Calculated properties

| Compound | Symmetry | Theory | Calculated band gap [eV] |
|---|---|---|---|
| PbKCsF6 | P3m1, no. 156 | HISS | 7.0 |